V + Re system (two neutral atoms in free space), lowest electronic state found, relative to the separate atoms by scalar-relativistic r2SCAN (remark: not checked against measurements) => interaction energy (0.7 Å apart) 662.5 eV, interaction energy (0.8 Å apart) 371.4 eV, interaction energy (0.9 Å apart) 212.0 eV
gas-phase dissociation PMe2(NHtBu)⁺ → PMe(NHtBu)⁺ + CH3 by ωB97M-V//ωB97X-D3(BJ) (remark: not checked against measurements) => dissociation energy at 0 K 1.84 eV
dissociative electron ionisation of an isolated MoCl(CO)₂ molecule giving neutral Mo(CO)₂, Cl⁺ and 2 outgoing electrons by CCSD(T)//ωB97X-D3(BJ) (remark: not checked against measurements; a ground state's spin is unsure) => thermochemical threshold energy at 0 K 17.20 eV
reaction Mo((CH3)3CNH)((CH3)3CN)(NH3)* → Mo((CH3)3CN)2(NH3)* + H* on Mo/N-terminated β-Mo2N(001) by harmonic transition-state theory on rev-vdW-DF2 (remark: this method missed its lab check on barriers; the program warned about an electronic state; the barrier may be too low, as DFT didn't follow the whole path) => log10 of the forward rate constant in s⁻¹ (200 °C) 4.2, log10 of the forward rate constant in s⁻¹ (300 °C) 5.8, log10 of the forward rate constant in s⁻¹ (400 °C) 6.9, log10 of the backward rate constant in s⁻¹ (300 °C, per site at unit coverages) 2.2
gaseous GeH3I, name: iodogermane by binary-encounter-Bethe (BEB) theory on Hartree-Fock orbitals with an ωB97M-V threshold (remark: not checked against measurements) => electron-impact ionization rate coefficient (Maxwellian electrons, kT = 2 eV) 5.6e-16 m³/s, electron-impact ionization rate coefficient (Maxwellian electrons, kT = 3 eV) 3.9e-15 m³/s, electron-impact ionization rate coefficient (Maxwellian electrons, kT = 5 eV) 2.1e-14 m³/s, electron-impact ionization rate coefficient (Maxwellian electrons, kT = 10 eV) 9.2e-14 m³/s
first intermediate in the aqueous cleavage of the Si-C bond of SiF3-CH2SiH3 (a cluster model of SiC or SiCO) by HF2⁻, 3 further explicit waters, etchant at 1 mol/L, associative path; at this point: adduct by B3LYP-D4/C-PCM => Si-C distance (bond to the leaving group) 1.861 Å
EI fragmentation of gaseous Rh(NH₂) to Rh⁺ (Rh(NH₂) + e⁻ → Rh⁺ + NH₂ + 2e⁻) by ωB97M-V//ωB97X-D3(BJ) (remark: not checked against measurements; an atom's spin-orbit lowering may be too small) => thermochemical threshold energy at 0 K 9.84 eV
surface reaction MoOCl₄_ads → MoOCl₃_ads + Cl_ads on Mo(110) with 7.1 × 10¹⁴ cm⁻² of preadsorbed CH₃, 1.12 nm² cell by r2SCAN+rVV10//rev-vdW-DF2 (remark: the same calculation in rev-vdW-DF2 missed its lab check on clean surfaces' barriers; the layer rearranges into a higher form than its reference, and a lower one may exist; the barrier may be too high, as the path starts above the reactants' lowest state) => activation barrier from the adsorbed reactant 0.77 eV